Within rev-vdW-DF2, atomic H coadsorbed with 7.1 preadsorbed CH$_{3}$ per nm² on Mo(110) (1.12 nm² cell) is found to have a shortest bond from adsorbate H to surface Mo of 1.90 Å.